Calculated properties

Compound	Space group	System	Functional	Remark	Result
VSi2O6	C2/c	-	r2SCAN	-	mean atomic volume 11 Å³ per atom
SrCa2MgAu4	No. 166	Cu_Mg, sublattice concentration 1/4	r²SCAN+SOC	-	density of states N(E) averaged over approximately EF ± 0.4 eV 0.452 states/eV per atom
BaCaHf2O6	Imm2	neutral O vacancy (site 3 of 3), 30-atom cell	r2SCAN	-	calculated largest gap near EF 3.191 eV; calculated energy of the lowest unoccupied state relative to the highest occupied state 1.336 eV
AgAlSe2	No. 166	(11-20) slab, d_slab = 5.6 Å	LDA	doubtful: it includes the strain energy of another functional's geometry	specific surface energy 0.5 J/m^2